r²SCAN+rVV10 run on substrate-free ultrathin film of anatase-type TiO2 (parent space group I41/amd, (112) orientation, 6 cation layers), each face with 1 O exchanged for NH per 29 Å² (remark: not checked against measurements) finished: surface stress component parallel to the 5.34 Å lattice vector (positive = tensile) = -1.40 N/m, τ⊥ (surface stress normal to the 5.34 Å cell edge, tension positive) = -0.82 N/m, magnitude of the surface stress fxy (x along the 5.34 Å cell edge) = 0.00 N/m